Computed values

ZrHf4S8Te2, neutral zirconium antisite on the hafnium site (Zr_Hf) (5-fold site) in a sheet, 30-atom host supercell, chemical potentials taken from the elemental phases
functional: PBEsol
formation energy: 0.0 eV

Zr5N2 in P-1, #2, neutral oxygen interstitial (O_i), supercell size: 28 atoms, chemical potential limit: N-rich
functional: PBEsol
formation energy: -5.4 eV

K3ZrNb2O9 in P-3m1, neutral N interstitial, 30-atom cell, from the pure elements
functional: r2SCAN+D3(BJ)+SOC
formation energy: 1.4 eV

AlSc2Y3N6 in C2/m, #12, neutral yttrium monovacancy (V_Y) (site 1 of 2), 36-atom host supercell, chemical potentials taken from the elemental phases
functional: HSE06
remark: doubtful: it includes the strain energy of another functional's geometry
formation energy: 9.3 eV

BaSrAg2Zn2 in P-3m1, neutral Zn vacancy, 24-atom cell, from the pure elements
functional: HSE06
remark: doubtful: it includes the strain energy of another functional's geometry
formation energy: 0.4 eV

AlIn6P6Sb in R3m, #160, neutral aluminum antisite on the phosphorus site (Al_P) (site 5 of 6), 42-atom host supercell, chemical potentials taken from the elemental phases
functional: PET-OMat-S (machine-learned potential)
formation energy: 2.4 eV

Zr2Ir3PtSi4 in P-4m2, neutral Zr interstitial, 30-atom cell, from the pure elements
functional: HSE06
remark: doubtful: it includes the strain energy of another functional's geometry
formation energy: 4.4 eV

AuK2Cs3As2 in R-3m, #166, neutral gold antisite on the arsenic site (Au_As), 32-atom host supercell, chemical potentials taken from the elemental phases
functional: LDA
remark: doubtful: it includes the strain energy of another functional's geometry
formation energy: 1.9 eV

Sc4PdCu2Ga in R-3m, neutral Cu-on-Pd antisite, 32-atom cell, from the pure elements
functional: PBEsol
formation energy: 1.3 eV

D022 Ni3W, neutral nickel monovacancy (V_Ni) (site 1 of 2), supercell size: 36 atoms, chemical potential limit: W-rich
functional: HSE06
remark: doubtful: it includes the strain energy of another functional's geometry
formation energy: 1.8 eV

Zn5PdMg2 in I4/mmm, #139, neutral palladium monovacancy (V_Pd), 32-atom host supercell, chemical potentials taken from the elemental phases
functional: MS-PBEl
remark: doubtful: it includes the strain energy of another functional's geometry
formation energy: 1.8 eV

Sr5IrSnN2 in P4/mmm, neutral Ir-on-Sn antisite, 36-atom cell, from the pure elements
functional: BLYP
remark: not the ground state; doubtful: it includes the strain energy of another functional's geometry
formation energy: 1.7 eV

InGa3As4 in P3m1, neutral Ga vacancy (site 2 of 3), 32-atom cell, from the pure elements
functional: PBEsol
remark: doubtful
formation energy: 3.0 eV

RhCr8 in I4/mmm, #139, neutral chromium monovacancy (V_Cr) (8-fold site), supercell size: 27 atoms, chemical potential limit: Rh-rich
functional: HSE06
remark: doubtful: it includes the strain energy of another functional's geometry
formation energy: 2.5 eV

La3P2 in R-3m, #166, neutral lanthanum monovacancy (V_La) (3-fold site), supercell size: 35 atoms, chemical potential limit: P-rich
functional: HSE06
remark: doubtful: it includes the strain energy of another functional's geometry
formation energy: 0.6 eV

Pt3W in Pmmn, #59, neutral tungsten antisite on the platinum site (W_Pt) (site 2 of 2), supercell size: 32 atoms, chemical potential limit: W-rich
functional: r2SCAN
formation energy: 0.2 eV

Sn4Ge2STe5 in P3m1, #156, neutral tin monovacancy (V_Sn) (site 1 of 4), 36-atom host supercell, chemical potentials taken from the elemental phases
functional: PET-OMat-S (machine-learned potential)
formation energy: 0.1 eV

La4As3Se in P2/c, neutral La vacancy (next to 4 As and 2 Se), 32-atom cell, from the pure elements
functional: r2SCAN+SOC
remark: doubtful: it includes the strain energy of another functional's geometry
formation energy: 4.6 eV

GdMg3 in Fm-3m, #225, neutral gadolinium monovacancy (V_Gd), supercell size: 32 atoms, chemical potential limit: Mg-rich
functional: MS0
remark: not the ground state; doubtful: it includes the strain energy of another functional's geometry
formation energy: -0.1 eV

AuMgSb in I-4m2, #119, neutral gold monovacancy (V_Au), (001) biaxial strain ε = -2%, 24-atom cell, relative to the pure elements
functional: OFR2
formation energy: 0.6 eV

La2SrP2N6 in P-1, #2, neutral phosphorus monovacancy (V_P), 33-atom host supercell, chemical potentials taken from the elemental phases
functional: r2SCAN
formation energy: 5.3 eV

Bi3SbSTe5 in Cm, neutral Te vacancy (site 1 of 5), 30-atom cell, from the pure elements
functional: LDA
formation energy: 1.6 eV

NiPtCo2 in P4/mmm, #123, neutral carbon interstitial (C_i), 32-atom host supercell, chemical potentials taken from the elemental phases
functional: PBEsol
formation energy: 0.6 eV

AgLaMgCa in P4mm, #99, neutral calcium monovacancy (V_Ca), 32-atom host supercell, chemical potentials taken from the elemental phases
functional: LDA
remark: doubtful: it includes the strain energy of another functional's geometry
formation energy: 1.4 eV

Y4SiSeS2 in P2/m, #10, neutral sulfur monovacancy (V_S) (site 2 of 2), 32-atom host supercell, chemical potentials taken from the elemental phases
functional: PBEsol
formation energy: 4.4 eV

AlIn4P2Sb3 in P1, #1, neutral hydrogen interstitial (H_i), 30-atom host supercell, chemical potentials taken from the elemental phases
functional: HSE06
remark: doubtful: it includes the strain energy of another functional's geometry
formation energy: 1.3 eV

InAgSe2O8 in C2/m, #12, neutral selenium interstitial (Se_i), 36-atom host supercell, chemical potentials taken from the elemental phases
functional: rev-vdW-DF2
remark: doubtful: it includes the strain energy of another functional's geometry
formation energy: 0.3 eV

ordered Ga0.4Al0.6As in C2, #5, neutral aluminum monovacancy (V_Al) (site 2 of 2), 40-atom host supercell, chemical potentials taken from the elemental phases
functional: r2SCAN
formation energy: 4.5 eV

CuTa4Te4Se4 in F-43m, #216, neutral selenium monovacancy (V_Se), 52-atom host supercell, chemical potentials taken from the elemental phases
functional: r2SCAN
formation energy: 3.6 eV

Ti2NbSi2 in P4/mbm, neutral Si vacancy, 30-atom cell, from the pure elements
functional: PBEsol
formation energy: 3.7 eV

SnNiAuIn in P3m1, #156, neutral indium interstitial (In_i), 36-atom host supercell, chemical potentials taken from the elemental phases
functional: HSE06
remark: doubtful: it includes the strain energy of another functional's geometry
formation energy: 0.8 eV

LuH2O2Cl in P21/m, #11, neutral chlorine monovacancy (V_Cl), 24-atom host supercell, chemical potentials taken from the elemental phases
functional: r2SCAN+D3(BJ)-ATM
remark: doubtful: it includes the strain energy of another functional's geometry
formation energy: 4.9 eV